{"formula": "GeSi", "sg": "P21", "xc": "r2SCAN meta-GGA", "density [g/cm^3]": 3.92, "energy above the lowest-energy combination of other phases [meV per atom]": 8, "atomization energy per atom [eV atom⁻¹]": 4.26}
{"formula": "HfCs2O3", "sg": "Pnma", "case": "(101)-oriented surface", "xc": "r²SCAN+rVV10", "ionization energy [eV]": 2.84}
{"formula": "Sn4AuRh", "sg": "P4/mmm", "case": "(101)-oriented surface", "xc": "r2SCAN meta-GGA", "work function φ [eV]": 4.28}
{"formula": "AlHg2LiO4", "sg": "P2/c", "xc": "HSE06 hybrid DFT", "calculated Eg^dir [eV]": 3.54}